Crystal & Space group & Case & Method & Remark & Result & measured \\
\hline
InSb3S6 & R3m & +2.25% shear strain between [11-20] and [1-100] & PBE+D3(BJ) & - & computed band gap 0.42 eV & - \\
CuAu-ordered GaInSb2 & - & +0.5% biaxial strain in the (001) plane & CHGNet 0.3.0 (machine-learned potential) & - & lowest optical phonon at the zone centre (negative if imaginary) 35.76 cm⁻¹ & - \\
Si8C7Ge & P3m1 & - & DFT-LDA & - & density of states within about 0.4 eV of the Fermi level 0.119 states/eV per atom & - \\
MgGeN2 & P3m1 & -1.5% uniaxial strain along [0001] & DFT-LDA & - & energy relative to the unstrained cell 2.309 meV/atom; uniaxial stress, positive in tension -4.154 GPa & - \\
copper thiochromite & C2/m & - & GGA-PBE & not the ground state & net moment 0.35 μB per atom & CuCr2S4 (spinel, Fd-3m): saturation moment per atom 0.71 μB \\
rhombohedral molybdenum disulphide & - & - & DFT-LDA & - & mean electron mass 0.58 electron masses & MoS2 (P63/mmc): electron mass 0.85 m_e (approximate, electron-doped surface layer, density of order 1e13 cm-2, ARPES) \\
MgBaS2O7 & Ama2 & - & SevenNet-0+D3(BJ) (machine-learned potential) & - & lowest optical phonon at the zone centre (negative if imaginary) -475.8 cm⁻¹ & - \\
Ti2HfC3 & C2/m & -1% uniaxial strain along [100] & GGA-PBE & - & energy relative to the unstrained cell 1.584 meV/atom; uniaxial stress, positive in tension -4.039 GPa & - \\